## BaCa3S4 in Cmmm
HSE results
bulk modulus B: 55 GPa